Crystal; System; Theory; Remark; Result
a-InGaO (In:Ga = 1:1); "Ga atom (with a share of the trapped electrons; neighbours O at 1.88, 1.88 and 1.94 Å; nearest metal Ga at 2.58 Å; 1.59 Å from the defect) at an O vacancy (charge 0; the missing O was bonded to 1 In and 2 Ga; nearest metals Ga at 1.5 Å, Ga at 1.6 Å, In at 2.3 Å, In at 3.5 Å and Ga at 3.6 Å)"; LAK ΔSCF on r2SCAN geometries; "not checked against measurements; a learned potential made the glass; includes a lasting rearrangement of the glass"; EB(Ga 2p) − ⟨EB(Ga 2p, defect-free film)⟩ -0.25 eV
gaseous SiCl3(NH3)⁺; singlet, cation of: amminetrichlorosilicon; ωB97X-D3(BJ); -; "Hirshfeld charge of the silicon atom 0.44 e; Hirshfeld (stockholder) charge of each Cl atom 0.01 e; Hirshfeld charge of the ammine ligand 0.53 e"